| Formula | Symmetry | Method | Result |
|---|---|---|---|
| triclinic Na$_2$LiMnCl$_6$ (sodium lithium manganese chloride) | P1 | r2SCAN+U | electron mass 3° off the [10$\bar{1}$] direction 4.6 m_e; electron mass 12° off the [111] direction 20 m_e |
| monoclinic Tl$_3$I$_2$Cl | C2/c | r2SCAN+rVV10 | electron mass 24° off the [101] direction 0.36 m_e; electron effective mass m$_e$* along the b direction 0.43 m_e; electron mass 2° off the [10$\bar{1}$] direction 0.48 m_e |
| FrCeZnTe₃ | #63 | r2SCAN+rVV10 | electron m* (∥ a) 9.0 m_e; c-axis electron effective mass 18 m_e |
| RaYbSi₄N₇ | #186 | DFT (r2SCAN) | ab-plane effective electron mass 26 m_e |
| triclinic Ra$_3$Ti$_3$O$_8$ (radium titanium oxide) | P$\bar{1}$ | r2SCAN+U | electron mass 14° off the [11$\bar{1}$] direction 0.77 m_e; electron mass 11° off the [1$\bar{1}$$\bar{1}$] direction 1.2 m_e; electron mass 26° off the [1$\bar{1}$1] direction 23 m_e |
| orthorhombic NaNiIrO$_4$ (sodium nickel iridium oxide) | Imma | r2SCAN+U | c-axis electron effective mass 0.28 m_e; electron m* (∥ a) 1.8 m_e; electron effective mass m$_e$* along the b direction 9.3 m_e |
| trigonal Ag$_6$PdF$_8$ (silver palladium fluoride) | P$\bar{3}$1m | DFT (r2SCAN) | ab-plane effective electron mass 0.42 m_e; c-axis electron effective mass 0.53 m_e |
| monoclinic RbCaTiCl$_6$ (rubidium calcium titanium chloride) | C2/c | r2SCAN+U+rVV10 | electron mass in a direction 2° away from the perpendicular to the b–c plane 16 m_e; electron effective mass m$_e$* along the b direction 42 m_e |